PET-OMat-S (machine-learned potential) predicts that FeIr3 [Pm-3m] (uniaxially strained by +2.25% along [110]) has a strain energy Es of 8.018 meV/atom and a uniaxial stress (tension positive) of 7.954 GPa.

PET-OMat-S (machine-learned potential) predicts that LaYAl2O6 [Imm2] (uniaxial ε_[100] = +1.6%, ε⊥ = 0) has a strain energy Es of 2.887 meV/atom and a uniaxial stress (tension positive) of 5.270 GPa.

PET-OMAD-S (machine-learned potential) predicts that K2CdSiTe4 [Fmm2] (+2.25% (010) biaxial strain) has a strain energy Es of 3.913 meV/atom and a mean biaxial stress (tension positive) of 0.889 GPa.

DFT-PBEsol predicts that PtCu3 [P4/nmm] (-2.4% biaxial strain in the (001) plane) (remark: doubtful) has a strain energy Es of 6.396 meV/atom.

DFT-HSE06 gives SnSi4Ge4C [Cm] (+0.75% (100) biaxial strain) a strain energy Es of 1.348 meV/atom and a mean biaxial stress (tension positive) of 1.429 GPa.

MACE-MPA-0 (machine-learned potential) gives TiGa7 [Fm-3m] (+0.5% (001) biaxial strain) a strain energy Es of 0.263 meV/atom and a mean biaxial stress (tension positive) of 0.488 GPa.

r2SCAN+D3(BJ) gives C2N2Te3 [Pnma] (+1.2% biaxial strain in the (100) plane) a strain energy Es of 0.486 meV/atom and a mean biaxial stress (tension positive) of 0.256 GPa.

DFT-PBEsol gives Ni2Ag2In5Bi [P3m1] (-1.5% (0001) biaxial strain) (remark: doubtful) a strain energy Es of 3.097 meV/atom.

DFT-PBEsol predicts that CdBiAsO5 [P-1] (-3% (001) biaxial strain) has a strain energy Es of 10.52 meV/atom and a mean biaxial stress (tension positive) of -3.844 GPa.

PET-OMAD-S (machine-learned potential) gives orthorhombic-I zirconium oxide [Pbca] (+1.6% (001) biaxial strain) a strain energy Es of 6.447 meV/atom and a mean biaxial stress (tension positive) of 5.790 GPa.

MACE-MPA-0 (machine-learned potential) predicts that Hf2CoCu3Al2 [P3m1] (uniaxially strained by +1.6% along [11-20]) has a strain energy Es of 2.167 meV/atom and a uniaxial stress (tension positive) of 2.897 GPa.

rVV10 predicts that xenon tetrafluoride (XeF4) [I4/m] (under +3% shear between [001] and [110]) has a strain energy Es of 0.230 meV/atom and a τ of 0.156 GPa.

rev-vdW-DF2 predicts that IF5 [Cmc21] (+3% biaxial strain in the (001) plane, other dimensions held) has a strain energy Es of 1.546 meV/atom and a mean biaxial stress (tension positive) of 0.476 GPa.

MACE-MPA-0 (machine-learned potential) predicts that CsTlTaCl6 [P3m1] (ε_biax = +3% in the (0001) plane, all other strains zero) (remark: doubtful: it relaxed to a cell whose proportions differ from the given one's by over 8%) has a strain energy Es of 5.795 meV/atom and a mean biaxial stress (tension positive) of 0.748 GPa.

DFT-PBEsol gives barium titanium selenide (BaTiSe3) [P3m1] (under +1.5% shear between [0001] and [11-20]) a strain energy Es of 0.524 meV/atom and a τ of 0.429 GPa.

PET-OMAD-S (machine-learned potential) predicts that BaSr3Zr4O12 [P-42m] (-0.5% biaxial strain in the (001) plane) has a strain energy Es of 0.605 meV/atom and a mean biaxial stress (tension positive) of -1.395 GPa.

SevenNet-l3i5 (machine-learned potential) predicts that MnFePtCo [Imm2] (uniaxially strained by -2.4% along [100]) has a strain energy Es of -0.452 meV/atom and a uniaxial stress (tension positive) of 0.236 GPa.

rigid-ion Morse (force field) gives MgZn3O4 [Pmc21] (+1.5% shear strain between [010] and [001]) a strain energy Es of 0.347 meV/atom and a τ of 0.631 GPa.

r2SCAN+D3(BJ) predicts that nevskite (BiSe) [P-3m1] (-0.75% uniaxial strain along [1-100]) has a strain energy Es of 0.147 meV/atom and a uniaxial stress (tension positive) of -0.330 GPa.

GFN1-xTB (tight binding) gives HgPb3Se2Te2 [Cmmm] (+1.2% (010) biaxial strain) a strain energy Es of 5.994 meV/atom and a mean biaxial stress (tension positive) of 2.805 GPa.

SevenNet-l3i5 (machine-learned potential) gives MnP-type molybdenum monoarsenide (under +2.25% shear between [001] and [010]) a strain energy Es of 1.065 meV/atom and a τ of 0.931 GPa.

PET-OMat-S (machine-learned potential) predicts that TiTaCo2Al4 [Pmm2] (+1.5% (010) biaxial strain) has a strain energy Es of 4.422 meV/atom and a mean biaxial stress (tension positive) of 3.139 GPa.

PET-OMat-S (machine-learned potential) gives chalcopyrite zinc tin arsenide (-0.75% (001) biaxial strain) a strain energy Es of 0.664 meV/atom and a mean biaxial stress (tension positive) of -0.551 GPa.

r2SCAN+D3(BJ) gives SnGeSSe3 [P3m1] (+1.6% biaxial strain in the (0001) plane) a strain energy Es of 5.390 meV/atom and a mean biaxial stress (tension positive) of 2.232 GPa.